Calculated properties

PBEsol on HSE06 geometries gives the (C_Al + Ca_Al) complex in alpha-Al2O3 (charge state +1, total spin 1/2, approximate point group C1) (remark: a lower, rearranged state exists) a net spin on all the Al atoms of 0.00 electrons, a net spin on all the C atoms of 0.00 electrons, a net spin on all the Ca atoms of 0.01 electrons and a net spin on all the O atoms of 0.98 electrons.